First-principles data

As2Sb2Te2Se in P21/m; DFT-HSE06 (remark: doubtful: it includes the strain energy of another functional's geometry); mixing enthalpy with respect to R-3m As2Sb2Te3 and R-3m As2Sb2Se3 13.47 meV per atom